Task: estimate the RPBE result for Zr replacing Cu at the (101)[010] STGB in θ-CuAl2 (solute concentration at the boundary of 1 atom/0.92 nm²) (remark: not checked against measurements; a lower structure of the clean boundary exists; a lower, rearranged form isn't counted; may depend strongly on the coverage).
Answer: impurity segregation energy at the most favourable site with respect to a substitutional lattice site in bulk CuAl2 (negative = exothermic) -0.96 eV